With LAK with a full core hole on r²SCAN geometries, we obtain for an O atom (neighbours In at 2.11 Å (which has 5 O), In at 2.17 Å (6 O), In at 2.17 Å (6 O), In at 2.22 Å (6 O)) in amorphous In-Ga-Zn-O (In:Ga:Zn = 2:1:3) (quenched structure 7, no defects, broadening of 1 eV, energy axis shifted so the ZnO peak matches experiment) (remark: not checked against measurements; a learned potential made the glass) an oxygen K-edge photoabsorption cross section at peak 1 of 3 of 0.93 Mb, an O K-edge XANES peak height (absolute cross section, 2nd of 3 peaks) of 0.59 Mb and a photoabsorption cross-section σ at the 3rd of 3 O K-edge peaks of 1.00 Mb. Calculations on the reaction O-WF5* + AcOH → O-WF4(OAc)* + HF (co-reactant's ligand exchange; following O-H* + WF6 → O-WF5* + HF; the grafted W is bonded to one O of the surface) on α-cristobalite SiO2(101) surface with 4.9 single silanol groups/nm² (lateral cell size 1.63 nm²) with transition-state theory on rev-vdW-DF2//r²SCAN+rVV10 (remark: r2SCAN+rVV10 missed its lab check on barriers; a lower path may exist; the products lie above the transition state) yield a decadic logarithm of the unimolecular rate constant (s⁻¹) for reaction of the adsorbed complex at 300 °C of 2.4 and a decadic logarithm of the unimolecular rate constant (s⁻¹) for reaction of the adsorbed complex at 400 °C of 3.7. With r²SCAN molecular dynamics, we obtain for the O PKA in InGaZnO4 (layered, Ga/Zn-ordered structure, axes b < a < c, bonded to 2 Ga and 2 Zn, 182-atom cell at 0 K, kicked about 3° off [-100], 58° from pointing at a bonded neighbour, on a line that passes 0.5 Å from the Ga atom 3.9 Å ahead) a maximum excursion d_max of the primary knock-on atom (PKA) following a recoil of 11.9 eV of 2.48 angstrom, a maximum excursion d_max of the primary knock-on atom (PKA) following a recoil of 14.3 eV of 2.60 angstrom, a maximum excursion d_max of the primary knock-on atom (PKA) following a recoil of 17.2 eV of 2.70 angstrom and a maximum excursion d_max of the primary knock-on atom (PKA) following a recoil of 20.6 eV of 3.01 angstrom. With TASK on r²SCAN geometries, we obtain for wurtzite CdS (P6₃mc) in which 2.78% of the S sites hold Br, a dopant density of 5.5×10²⁰ cm⁻³ (without spin-orbit coupling, r2SCAN+rVV10 cell size and shape kept as before doping, periodically spaced neutral dopants) (remark: not checked against measurements) an ε_F − ε_c for the undoped host with a jellium background at matched electron concentration of 0.829 eV. Calculations on Pt on Ti's site in rutile TiO2 (space group P42/mnm) (charge +1, spin 1/2, about C1 symmetry, nucleus: O with 3 Ti at 1.92 to 2.05 Å, 2.77 Å from the atom with the most spin) with r²SCAN on HSE06 geometries (remark: the sign means little, as η is near 1) yield a ¹⁷O quadrupole coupling constant of 1.18 MHz. With RPBE+D4, we obtain for diffusion of the interstitial H along the coincidence interface of Al-terminated θ-CuAl2(001) with two sheets of graphene (supercell with 3:20 surface unit cells, rotation angle 15°, in-plane strains in graphene of 3.5% and -0.4%) (remark: the same calculation in r2SCAN missed its lab check; an idealized interface; its electronic state is unsure; its dispersion energy is unsure; the path in the bulk is nearly flat, and its top is unsure) a minimum migration barrier over directions, relative to the bulk value of 0.55 eV and a migration barrier in the easiest direction minus the bulk's, plus the segregation energy of 0.08 eV. With HSE06, we obtain for interstitial Si in bixbyite In2O3 (space group Ia-3) (charge +4) an on-site spring constant k_min of silicon in the most compliant direction of 43.7 eV/Å², an intermediate principal value of the onsite force-constant tensor Φ_ii of the silicon atom of 48.3 eV/Å² and an on-site force constant of Si along the stiffest direction of 51.1 eV/Å². Calculations on a Ga atom (bonded to 5 O; 2.78 Å from the defect) at interstitial H (charge -1; as a hydroxyl; nearest metals In at 2.6 Å, In at 2.6 Å, In at 2.6 Å, Ga at 2.8 Å and In at 2.9 Å) in a-In-Ga-O (cation ratio In:Ga = 2:1) with r2SCAN (remark: not checked against measurements; a learned potential made the glass; it may ionize in a larger cell; metals trap two of the electrons, and in HSE06 such forms are almost never as stable as charge +1; without the cell's charged background, about 0.2 eV higher per unit of positive charge; with the core hole its sign may differ) yield an initial-state Ga 1s core-level shift (CLS) from the mean Ga binding energy in the defect-free film of -0.35 eV and a ΔE_B(Ga 1s, initial state) with respect to the same site in the defect-free cell of -0.48 eV. Calculations on V_O with added F near the a-La2O3/a-SiO2 interface (1.8 Å deep in a-La2O3, measured from interface 1) with r2SCAN (remark: one site in one model; the defect moves or rebonds away from this site; a lower structure may be missing; includes a wider rearrangement of the stack; not checked against measurements) yield an E_b(F) referenced to F interstitial 5.2 Å inside a-La2O3, bound > 0, E_F = midgap of a-La2O3 of 0.10 eV. Calculations on an F atom (bonded to Mo; F-Mo 1.86 Å) of intact adsorbed MoF6 on bare β-Ga2O3(010) (coverage 0.73 per nm²) with r²SCAN ΔSCF on r²SCAN+rVV10 geometries (remark: not checked against measurements; the surface is metastable, as it has a lower form; partly dissociated, with a bond stretched by over 18%; at best metastable, as a reacted form is lower; a bond of the surface opens) yield an initial-state contribution to the F 1s core-level shift relative to F bonded to Mo in gas-phase MoF6 of -1.91 eV. With r²SCAN+rVV10 on rev-vdW-DF2 geometries, we obtain for an ordered monolayer of the phosphonic acid C10H6F17O3P (R-PO(OH)2 → RPO3H* + ½ H2, R = 1H,1H,2H,2H-perfluorodecyl) on bare Pt(111) (3.75 molecules per nm², 1 per cell) (remark: not checked against measurements) a per-molecule reaction energy ΔE_r (from the uncoated surface and gaseous reactant, ΔE_r < 0 favorable) of -1.85 eV and a work function Φ of the uncoated substrate of 5.84 eV. Calculations on a 6-atom Nb cluster on bare monoclinic HfO2(-111) (lowest flat-lying form) with r²SCAN+rVV10 (remark: the flat form isn't level) yield a r_min(Nb-Nb) within the cluster of 2.20 angstrom, a nearest-neighbour distance to surface O of 2.12 angstrom, a Bader charge transfer from the cluster to the support (positive when the cluster loses electrons) of 1.39 e, a cluster net spin magnetic moment from Hirshfeld analysis of 0.2 Bohr magnetons and a metal–support adhesion energy of the whole cluster, with the free cluster held in its adsorbed shape (positive if bound) of 11.15 eV. Calculations on antipolar Pbca-ZrO2 with 6.25% of the host cations replaced by strontium and 3.12% of the oxygen sites left vacant to compensate (in-plane cell vectors of the polar phase's (111) plane scaled by +2% biaxial strain, own orientation of lowest energy, one special quasi-random Zr30Sr2O62 cell) with r²SCAN+rVV10 (remark: not checked against measurements) yield a shortest pseudocubic lattice parameter of 5.106 angstrom, an intermediate pseudocubic lattice parameter of 5.176 angstrom and a largest pseudocubic lattice parameter of 5.318 angstrom. With HISS, we obtain for missing oxygen atom in amorphous In-Ta oxide with an In-to-Ta atomic ratio of 5:1 (per-site values, averaged) (remark: a learned potential made the glass; not checked against measurements; single trapped electrons weren't searched, and may be lower in hybrids; at some sites another trap is over 1 eV lower) an ε(+2/0) below the CBM, with both charge states at the same site of 0.32 eV. With HSE06 on r²SCAN geometries, we obtain for an O atom (bonded to 1 In, 1 Ga and 2 Zn; 2.40 Å from the defect) at interstitial H (charge -1; as a hydroxyl; nearest metals Zn at 2.4 Å, In at 2.6 Å, Ga at 2.6 Å, Ga at 2.6 Å and Zn at 2.7 Å) in amorphous In-Ga-Zn-O (In:Ga:Zn = 1:3:6) (remark: such values missed their lab check; a learned potential made the glass; metals trap two of the electrons, and in HSE06 such forms are almost never as stable as charge +1) a C_Q (e²qQ/h) of ¹⁷O of 2.47 MHz. Calculations on an Al atom (bonded to 2 O at 1.77 to 1.79 Å, 1 C at 1.97 Å and 1 Al at 2.59 Å; 2.0 Å from the defect's centre; 1.1 Å into the amorphous Al2O3 from the interface at the C face (000-1) of 4H-SiC) at an O vacancy (charge -1; spin moment 1 μB; 1.8 Å into the amorphous Al2O3 from the interface at the C face (000-1) of 4H-SiC) in a stack of Al2O3/4H-SiC(0001) interface with PBEsol ΔSCF on HSE06 geometries (remark: atoms' shifts narrowly missed their lab check; one small model of the interface; the frozen core made Al's shifts 12% off in test molecules) yield an Al 2p binding energy shift due to initial-state effects, relative to the line averaged over the interior of the amorphous Al2O3 before the defect is introduced of -0.84 eV and a final-state shift ΔE_FS(Al 2p) vs. the mean line inside a-Al2O3 without the defect of -1.05 eV.